First-principles data

## wurtzite ZnO (space group P63mc), Cu on Zn's site next to N on O's site, charge -1, spin 1/2, about C3v symmetry, nucleus: Zn with 4 O at 1.95 to 1.99 Å, 3.22 Å from the atom with the most spin, mean of 6 alike
PBEsol on HSE06 geometries results
⁶⁷Zn quadrupolar coupling constant CQ: -4.90 MHz
Voronoi spin population of the atom: 0.000 electrons